- Ag$_{2}$Mg$_{2}$F$_{7}$ (space group Fd-3m): r2SCAN ΔH$_{f}$ -2.65 eV/atom
- Hf2N2Se (space group P63/mmc), at 300 K: r2SCAN κ$_{lat}$ 17 W/mK, lattice thermal conductivity without isotope scattering 19 W/mK, lattice thermal conductivity κ$_{L}$ for 100 nm grains 11 W/mK, lattice thermal diffusivity α$_{L}$ 7.6 mm²/s, C$_{V}$ per unit volume 2.23 MJ/(m³ K), heat-capacity-weighted phonon–phonon linewidth in per cent of frequency 0.62
- CdGaSbTe (space group R3m): r2SCAN+rVV10 V/N 31.3 Å³/atom
- SrGaPO (space group P6$_{3}$mc), holes: HSE06+SOC maximum S²σ/τ at 300 K 11 ×10¹⁰ W/(m K² s), maximum S²σ/τ at 600 K 31 ×10¹⁰ W/(m K² s), maximum S²σ/τ at 900 K 50 ×10¹⁰ W/(m K² s)
- Fe$_{2}$MoO$_{4}$ (space group C2/m), at 300 kelvin: r2SCAN+U lattice thermal conductivity (κ$_{l}$) along [100] 18 W/mK, κ$_{L}$,b 19 W/mK, lattice thermal conductivity along the c axis 19 W/mK
- AgMnP2S6 (space group C2): r2SCAN+rVV10 (remark: has imaginary modes; may be too low, without LO-TO splitting) highest phonon frequency ω$_{max}$ 583 cm^-1
- Ba$_{2}$SnTe$_{3}$ (space group C2/c), holes: HSE06+SOC thermopower at 600 K for a doping level of 1e+18 cm⁻³ 742 uV/K, thermopower at 600 K for a doping level of 1e+19 cm⁻³ 544 uV/K, thermopower at 600 K for a doping level of 1e+20 cm⁻³ 346 uV/K, thermopower at 600 K for a doping level of 1e+21 cm⁻³ 148 uV/K
- BiMg$_{2}$InO$_{6}$ (space group R3), electrons: r2SCAN+SOC thermopower at 600 K for a doping level of 1e+18 cm⁻³ -453 uV/K, thermopower at 600 K for a doping level of 1e+19 cm⁻³ -259 uV/K, thermopower at 600 K for a doping level of 1e+20 cm⁻³ -99 uV/K
- filled skutterudite CeFe4P12 (space group Im-3, No. 204): r2SCAN root-mean-square displacement of Ce along one axis at 298 K 0.073 Å, root-mean-square displacement of Fe along one axis at 298 K 0.048 Å, root-mean-square displacement of P along one axis at 298 K 0.058 Å
- BiAlO3 (space group Pcca), at 300 K: r2SCAN frequency below which phonons contribute 50% of κ$_{L}$ in 100 nm grains 75 cm^-1, frequency below which phonons contribute 90% of κ$_{L}$ in 100 nm grains 363 cm^-1
- TaAs (space group I4$_{1}$md): r2SCAN+SOC (remark: The undoped crystal's own electrons and holes change the coefficient by 10 μV/K or more up to 10²⁰ per cm³ at 300 K, up to 10²⁰ at 600 K and up to 10²¹ at 900 K, and the second set's often at heavier doping and lower temperature too. Those values, of which some even have their sign reversed, hang on the overlap, and on giving electrons and holes the same relaxation time. r2SCAN can close a real gap. HSE06 gives these bands no gap) intrinsic a-axis conductivity normalised by the relaxation time τ at 300 K 16 ×10¹⁸ per Ω m s, intrinsic a-axis conductivity normalised by the relaxation time τ at 600 K 32 ×10¹⁸ per Ω m s, intrinsic a-axis conductivity normalised by the relaxation time τ at 900 K 48 ×10¹⁸ per Ω m s, σ$_{cc}$/τ at zero doping and T = 300 K 5.7 ×10¹⁸ per Ω m s, σ$_{cc}$/τ at zero doping and T = 600 K 12 ×10¹⁸ per Ω m s, σ$_{cc}$/τ at zero doping and T = 900 K 19 ×10¹⁸ per Ω m s
- Na$_{3}$Sc(BO$_{3}$)$_{2}$ (space group P2$_{1}$/c), at 300 kelvin: r2SCAN phonon frequency below which 50% of the heat is carried 79 cm^-1, phonon frequency below which 90% of the heat is carried 380 cm^-1
- CaAlSiN3 (space group P21), electrons: HSE06+SOC thermopower at 600 K for a doping level of 1e+18 cm⁻³ -601 uV/K, thermopower at 600 K for a doping level of 1e+19 cm⁻³ -403 uV/K, thermopower at 600 K for a doping level of 1e+20 cm⁻³ -211 uV/K, thermopower at 600 K for a doping level of 1e+21 cm⁻³ -74 uV/K
- Ca$_{4}$TbO(BO$_{3}$)$_{3}$ (space group Cm): r2SCAN static relative permittivity 10.2
- PbAs$_{2}$O$_{6}$ (space group P-31m): HSE06 high-frequency relative permittivity 3.92, refractive index 1.98, n$_{max}$ − n$_{min}$ 0.008, optical reflectivity at photon energies below E$_{g}$ 0.108, optical polarizability 13.5 Å³ per formula unit; vs measured: refractive index = 2.2 (at 589 nm)
- B$_{6}$O (space group R-3m), B 1s core level, reference: ZrB2, in space group 191: r2SCAN core-level-to-VBM binding energy difference 187.56 eV, XPS chemical shift -0.34 eV, initial-state contribution to the core-level shift -1.42 eV, final-state screening contribution to the chemical shift 1.08 eV
- SrB$_{6}$ (space group Pm-3m): r2SCAN root-mean-square displacement of Sr along one axis at 298 K 0.078 Å, root-mean-square displacement of B along one axis at 298 K 0.063 Å
- P-Cu$_{2}$WS$_{4}$: r2SCAN+rVV10 Cu c-axis RMS displacement at 298 K 0.152 Å, root-mean-square displacement of copper perpendicular to the c axis at 298 K 0.110 Å, W c-axis RMS displacement at 298 K 0.117 Å, root-mean-square displacement of tungsten perpendicular to the c axis at 298 K 0.079 Å, S c-axis RMS displacement at 298 K 0.130 Å, root-mean-square displacement of sulfur perpendicular to the c axis at 298 K 0.108 Å
- Nb$_{2}$Rh$_{2}$InSb (space group I-42d), electrons: r2SCAN+SOC (remark: The undoped crystal's own electrons and holes change the coefficient by 10 μV/K or more up to 10¹⁸ per cm³ at 600 K and up to 10¹⁹ at 900 K, and the second set's often at heavier doping and lower temperature too. Those values hang on the gap, and on giving electrons and holes the same relaxation time. HSE06 gives these bands a gap of 0.82 eV) thermopower at 900 K for a doping level of 1e+18 cm⁻³ -74 uV/K, thermopower at 900 K for a doping level of 1e+19 cm⁻³ -280 uV/K, thermopower at 900 K for a doping level of 1e+20 cm⁻³ -226 uV/K, thermopower at 900 K for a doping level of 1e+21 cm⁻³ -82 uV/K
- MgIrTaO$_{6}$ (space group P4$_{2}$nm), at 600 kelvin: r2SCAN median mean free path of heat-carrying phonons 31 nm, median group velocity of heat-carrying phonons 3.1 km s⁻¹, median phonon scattering time for heat-carrying modes 9.9 ps
- K$_{2}$Bi$_{8}$Se$_{13}$ (space group C2/m): r2SCAN+rVV10 heat capacity per unit mass at constant volume and 298 K 0.202 J/(g K)
- Li$_{3}$Ni$_{2}$SbO$_{6}$ (space group C2/m), at 300 kelvin: r2SCAN+U third-order anharmonic force in classically sampled thermal configurations as a percent of the harmonic force 16, percentage contribution of four-phonon processes to the scattering of heat-carrying phonons 19, wave-like tunneling share of κ$_{L}$ in percent 11
- BaTa$_{2}$O$_{6}$ (space group P-31m), at 300 kelvin: r2SCAN median speed of heat-carrying phonons along the highest-κ direction 1.9 km s⁻¹, κ-weighted median phonon lifetime for transport along the most conductive direction 6.2 ps
- Sr3Ga3Ge2TaO14 (space group P321), electrons: r2SCAN+SOC thermopower at 600 K for a doping level of 1e+18 cm⁻³ -488 uV/K, thermopower at 600 K for a doping level of 1e+19 cm⁻³ -293 uV/K, thermopower at 600 K for a doping level of 1e+20 cm⁻³ -122 uV/K